Compound, System, Method, Remark, Adsorption energy before reaction (negative if bound) [eV]
α-cristobalite SiO₂(101) with 4.9 Q3 silanols (single Si-OH) per nm², "reaction O-H* + Co(iPr-amd)2 → O-Co(iPr-amd)* + HiPr-amd (first ligand exchange; iPr-amd = N,N'-diisopropylacetamidinato), 1.63 nm² cell", rev-vdW-DF2//r2SCAN+rVV10, not checked against measurements; its electronic state is in doubt, -1.58